DFT results

Si2N2O in non-crystalline form, reaction Si-N + NH3 → Si-NH2 + H-N of one molecule with one Si-N bond, one 1.76 Å Si-N bond singled out for a low TS, attacked Si center bearing 2 O and 2 N, outgoing N attached to 3 Si with its other bonds 116° and 130° from the one that breaks by r2SCAN on r2SCAN+rVV10 geometries (remark: not checked against measurements; a learned potential made the glass) -> pre-reactive complex energy relative to the separated reactants (free molecule and empty glass) 0.15 eV
clean W(100) surface, one impact of a neutral 15 eV He atom, normal incidence, impact parameters 0.70 Å to top-layer W and 1.57 Å to W at depth 1.5 Å, slab at 0 K, depth measured from the topmost host atom, positive inward by r2SCAN molecular dynamics (remark: one trajectory, not a mean) -> net potential-energy increase ΔE_p after 0.5 fs 0.03 eV, net potential-energy increase ΔE_p after 2.9 fs 0.10 eV, net potential-energy increase ΔE_p after 5.3 fs 0.26 eV, net potential-energy increase ΔE_p after 7.8 fs 1.29 eV, net potential-energy increase ΔE_p after 11.1 fs 10.07 eV, net potential-energy increase ΔE_p after 14 fs 2.27 eV
a-InGaZnO4 model prepared by cooling at 270 K/ps, Ga atom (bonded to 4 O at 1.81 to 1.86 Å), defect-free quenched configuration #6 by r2SCAN (remark: such values missed their lab check; a learned potential made the glass) -> C_Q (e²qQ/h) of ⁷¹Ga 15.3 MHz, electric field gradient asymmetry parameter 0.36
gas-phase dissociative electron attachment e⁻ + GeCpCl3 → GeCl3 + Cp⁻ by PBE0-D3(BJ)//ωB97X-D3(BJ) (remark: not checked against measurements) -> 0 K thermochemical limit for the reaction 0.74 eV
hydrogen-passivated silicon (111) surface, reaction Si3H8(g) + H* → SiH3* + Si2H6(g) (exchange with a surface group; the molecule's Si atom gives one of its own H atoms to the leaving group, and takes the surface's) at a surface Si atom, lateral cell area of 1.15 nm² by transition-state theory on HSE06-D3(BJ)//r2SCAN+rVV10 (remark: not checked against measurements; a higher saddle may lie on the way) -> decadic logarithm of the rate per available site in 1/s, from the gas phase over the barrier, at 1 Torr and 400 °C -8.3, decadic logarithm of the rate per available site in 1/s, from the gas phase over the barrier, at 1 Torr and 600 °C -6.0, decadic logarithm of the rate per available site in 1/s, from the gas phase over the barrier, at 1 Torr and 800 °C -4.5, decadic logarithm of the rate per available site in 1/s, from the gas phase over the barrier, at 1 Torr and 1000 °C -3.4, common logarithm of the rate constant in s⁻¹ for the adsorbed reactant to cross the barrier at 400 °C -0.4, common logarithm of the rate constant in s⁻¹ for the adsorbed reactant to cross the barrier at 600 °C 2.6
hydroxylated m-ZrO2(-111) with 4.5 bridging OH/nm², reaction Hf(MeCp)2Me2 → Hf(MeCp)2Me* + Me* (Hf(MeCp)2Me2 = dimethylbis(methylcyclopentadienyl)hafnium), cell footprint 1.33 nm², gas pressure set to 10 Pa by transition-state theory on r2SCAN+rVV10 (remark: this method missed its lab check on sticking probabilities; the product can fall back, so it assumes a further step that takes 1 s; with estimated vibrations) -> base-10 logarithm of the per-site net rate in s⁻¹ at 150 °C, assuming no competing reactions 0.3, base-10 logarithm of the per-site net rate in s⁻¹ at 250 °C, assuming no competing reactions -2.6, base-10 logarithm of the per-site net rate in s⁻¹ at 350 °C, assuming no competing reactions -4.6, base-10 logarithm of the per-site net rate in s⁻¹ at 450 °C, assuming no competing reactions -6.0
the reaction Al(CH3CH(CH2)CH3)2I* → Al(CH3CH(CH2)CH3)2* + I* on Al/Sc-terminated Al3Sc(111) by harmonic transition-state theory on rev-vdW-DF2 (remark: this method missed its lab check on barriers; an adsorbate has partly split) -> log10 k_f(200 °C) in s⁻¹ 11.9, log10 k_f(300 °C) in s⁻¹ 12.0, log10 k_f(400 °C) in s⁻¹ 12.0
reaction Ni(CO)4* → Ni(CO)3* + CO* on Al/Ni-terminated NiAl(110) precovered with 3.2 CH3 per nm², lateral cell area: 0.94 nm² by optB88-vdW//rev-vdW-DF2 (remark: the same calculation in rev-vdW-DF2 missed its lab check on clean surfaces' barriers; it may split as it lands) -> energy barrier for the surface reaction from the adsorbed initial state 0.06 eV
bare Ta(110) surface, ordered monolayer of the phosphonic acid C8H19O3P (R-PO(OH)2 → RPO3H* + ½ H2, R = octyl), surface density 4.35 molecules per nm², 1 in each cell by rev-vdW-DF2 (remark: this kind of calculation missed its lab check; such tilts were far too large) -> angle between the chain axis and the surface normal 37 deg
halite-type AlN with scandium replacing 45.8% of the host cations, stress-free, Al26Sc22N48 SQS supercell, one configuration by r2SCAN -> unit-cell parameter a 4.279 Å
Rh(CH2CHCHCH2)* dissociation to Rh(CH2CHCHCH)* + H* at the (111) surface of rhodium by rev-vdW-DF2 (remark: this method missed its lab check) -> energy barrier for the surface reaction from the adsorbed initial state 0.44 eV
a-InGaZnO (In:Ga:Zn = 3:2:1), In atom (bonded to 5 O; 3.62 Å from the defect) at an O vacancy (charge +2; the missing O was bonded to 2 In and 1 Ga; nearest metals In at 2.2 Å, Ga at 2.3 Å, In at 2.6 Å, In at 3.0 Å and Ga at 3.4 Å) by HSE06 on r2SCAN geometries (remark: such values missed their lab check, which had only other elements; a learned potential made the glass) -> ¹¹⁵In NMR quadrupolar coupling parameter C_Q -288 MHz
β-Si3N4(0001) with 6.0 OH and 6.0 NH per nm², after replacing 6.0 OH per nm² by F, 1.50 nm² cell by r2SCAN+rVV10 (remark: the starting surface has a lower form) -> Q_Bader (mean, before modification) of surface Si that ends up bonded to 1 added F 3.25 e, Q_Bader (mean, after modification) of surface Si bonded to 1 added F 3.27 e, average initial length of the Si–N back bonds left unbroken by the modification, for surface Si atoms that bond to 1 added F 1.724 Å, average length of the unbroken Si–N back bonds after surface modification, for surface Si atoms with 1 added F attached 1.709 Å
anatase TiO2 co-doped with 1 Al and 1 Sb on Ti sites per 8 formula units, lowest in energy of the arrangements tried, relaxed to σ_ij = 0, P-42m space group, indexed on the ideal anatase cell with a ≤ b by LDA (remark: the same calculation in PBEsol on the r2SCAN+rVV10 structure missed its lab check) -> ion-clamped dielectric constant in the a direction 5.99, ε_∞ along b 5.99, high-frequency dielectric constant along c 5.57
a-InGaZnO (In:Ga:Zn = 2:1:2), O atom (bonded to 2 In, 1 Ga and 1 Zn; 3.04 Å from the defect) at interstitial H (charge -1; as H on metal; nearest metals Zn at 1.6 Å, Ga at 1.8 Å, In at 3.0 Å, Zn at 3.5 Å and In at 3.5 Å) by HSE06 on r2SCAN geometries (remark: such values missed their lab check; a learned potential made the glass; usually not the lowest form at this charge; includes a lasting rearrangement of the glass) -> C_Q(¹⁷O) 3.38 MHz
amorphous In-Ga-Zn oxide (In:Ga:Zn = 1:3:2), Zn atom (neighbours O at 1.84, 1.89 and 1.95 Å; nearest metal Ga at 2.91 Å; 2.4 Å from the defect) at an O vacancy (charge +2; the missing O was bonded to 1 Ga and 2 Zn; nearest metals Zn at 2.4 Å, Zn at 2.6 Å, Ga at 2.8 Å, Ga at 3.4 Å and Ga at 3.4 Å) by r2SCAN ΔSCF (remark: not checked against measurements; a learned potential made the glass; without the cell's charged background, about 0.2 eV higher per unit of positive charge) -> Zn 2p core-level binding energy shift relative to the Zn average in the defect-free film 0.36 eV